{"formula": "orthorhombic TiRu2RhAl2", "sg": "Cmmm", "case": "-1.2% uniaxial strain along [010]", "xc": "hybrid DFT (HSE06)", "calculated band gap [eV]": 0.0}
{"formula": "trigonal ordered AlP0.5Sb0.5", "sg": "P3m1", "xc": "SCAN", "calculated band gap [eV]": 0.7}
{"formula": "triclinic AsSBr", "sg": "P-1", "measured": "AsSBr (phase not stated): band gap 2.5 eV (thermal gap from conductivity, conductivity versus temperature)", "xc": "vdW-DF3-opt2", "calculated band gap [eV]": 1.2}
{"formula": "orthorhombic ordered Mg0.25Cd0.5Hg0.25Se", "sg": "Amm2", "xc": "HSE03", "calculated band gap [eV]": 1.1}
{"formula": "Ge3Si5", "sg": "R3m", "case": "+1.6% uniaxial strain along [0001], other dimensions held", "xc": "HSE12s", "calculated band gap [eV]": 0.9}
{"formula": "SnSiO4", "sg": "Cmmm", "case": "+3% shear strain between [001] and [010]", "xc": "hybrid DFT (HSE06)", "calculated band gap [eV]": 4.1}
{"formula": "orthorhombic CdSnPAs", "sg": "I2_12_12_1", "case": "+2% biaxial strain in the (100) plane, other dimensions held", "xc": "r²SCAN+D3(BJ)-ATM", "calculated band gap [eV]": 0.2}
{"formula": "cubic Li3Tl", "sg": "Fm-3m", "case": "+0.5% biaxial strain in the (111) plane", "xc": "HISS", "calculated band gap [eV]": 0.0}
{"formula": "Heusler GdPd2In", "case": "+2% biaxial strain in the (001) plane", "xc": "DFT (r2SCAN)", "calculated band gap [eV]": 0.0}
{"formula": "orthorhombic Pb2SnSTe2", "sg": "Imm2", "xc": "DFT (r2SCAN)", "calculated band gap [eV]": 0.4}
{"formula": "trigonal In5GaP5As", "sg": "P3m1", "case": "-2% biaxial strain in the (11-20) plane", "xc": "PBEsol0", "calculated band gap [eV]": 1.5}
{"formula": "hexagonal tungsten monocarbide", "case": "+2.4% uniaxial strain along [0001]", "measured": "unstrained WC (P-6m2): band gap 0 eV (a metal, no gap)", "xc": "optPBE-vdW", "calculated band gap [eV]": 0.0}
{"formula": "trigonal SnGe5Se5Te", "sg": "P3m1", "case": "at 1 GPa", "xc": "r²SCAN+SOC", "calculated band gap [eV]": 0.3}
{"formula": "fluorite-type strontium dichloride", "sg": "Fm-3m", "case": "-2.4% uniaxial strain along [110]", "measured": "unstrained SrCl2 (Fm-3m): band gap 7.5 eV", "xc": "PBEsol+D3(BJ)", "calculated band gap [eV]": 5.3}
{"formula": "rhombohedral ordered AlP0.6As0.4", "sg": "R3m", "xc": "GW (G₀W₀@HSE06)", "calculated band gap [eV]": 2.1}
{"formula": "orthorhombic silicon(IV) sulfide", "sg": "Ibam", "case": "+3% uniaxial strain along [100], other dimensions held", "xc": "PBEsol+D3(BJ)", "remark": "doubtful: it relaxed to a cell whose proportions differ from the given one's by over 8%", "calculated band gap [eV]": 2.5}